{"formula": "Be interstitial in hydrogenated amorphous silicon nitride (a-SiN:H, 20 at.% H)", "case": "lowest-energy site per supercell, averaged over supercells", "xc": "DD-PBE0 on r²SCAN geometries", "remark": "not checked against measurements; the glass is a bond-switching model; the guest binds to a flaw of the glass in some cells", "(0/2+) thermodynamic transition level above the valence band edge [eV]": 2.29}
{"formula": "monoclinic ZrO2", "sg": "P21/c", "case": "Cl on O's site next to Ga on Zr's site, in its lowest form at each charge", "xc": "r2SCAN", "remark": "one charge would lose its carrier to a band; not checked against measurements", "(2-/0) thermodynamic transition level above the valence band edge [eV]": 4.20, "pressure coefficient of the (0/-2) transition level relative to the valence band maximum [meV/GPa]": 9, "d[E_C − ε(0/-2)]/dP [meV/GPa]": -9}
{"formula": "rhombohedral LaAlO3", "sg": "R-3c", "case": "Fe on Al's site, net spin 5 μB at charge 0 and 4 μB at charge -1", "xc": "HSE06", "(-/0) thermodynamic transition level above the valence band edge [eV]": 3.68, "(-/0) thermodynamic transition level below the conduction band edge [eV]": 1.79}
{"formula": "Aurivillius-phase SrBi2Ta2O9", "sg": "Cmc21", "case": "Gd on Sr's site", "xc": "DD-RSH-CAM + a hydrogenic model with r²SCAN's band mass", "remark": "this method missed its lab check; 4f levels left out", "(0/+) thermodynamic transition level above the valence band edge [eV]": 4.43, "(0/+) thermodynamic transition level below the conduction band edge [eV]": 0.00}
{"formula": "Ni adatom, Se side, on free-standing monolayer Janus 2H-WSSe", "xc": "HSE06", "remark": "such values missed their lab check", "(0/+) thermodynamic transition level above the valence band edge [eV]": 0.65, "(0/+) thermodynamic transition level below the conduction band edge [eV]": 1.59, "(+1/0) charge transition level relative to the vacuum level [eV]": -5.16, "(-/0) thermodynamic transition level above the valence band edge [eV]": 2.57, "(-/0) thermodynamic transition level below the conduction band edge [eV]": -0.34, "(0/-1) charge transition level relative to the vacuum level [eV]": -3.24}
{"formula": "adsorbed N atom (N_ad) on free-standing monolayer 1T-HfSe₂", "xc": "r²SCAN+rVV10", "remark": "the same atoms are lower as another defect; such values missed their lab check", "(0/+) thermodynamic transition level above the valence band edge [eV]": 0.08, "(0/+) thermodynamic transition level below the conduction band edge [eV]": 0.88, "(+1/0) charge transition level relative to the vacuum level [eV]": -5.82}
{"formula": "t-hafnia", "case": "carbon at an interstitial site", "xc": "G₀W₀@r²SCAN + r²SCAN relaxation energies", "remark": "a lower state may be missing; the host's gap may be too narrow; not converged with the cell's size; not checked against measurements", "(2-/2+) thermodynamic transition level above the valence band edge [eV]": 3.91}
{"formula": "cubic carbon", "sg": "No. 227", "case": "pair made of a substitutional sulfur impurity and a substitutional beryllium impurity, lowest formation energy configuration for each q", "xc": "HSE06", "(-/0) thermodynamic transition level above the valence band edge [eV]": 5.07, "pressure coefficient of the (0/-1) transition level relative to the valence band maximum [meV/GPa]": 6, "d[E_C − ε(0/-1)]/dP [meV/GPa]": -1}